Calculated properties

MnLi2Na4Cl8 in I4/mmm, neutral Li antisite on the Na site, pure-element reservoirs, 30-atom supercell
functional: DFT-PBE
defect formation energy: 0.02 eV

AlInScN3 in P3m1, neutral Al-site vacancy, pure-element reservoirs, 24-atom supercell
functional: MACE-MPA-0 (machine-learned potential)
defect formation energy: 5.89 eV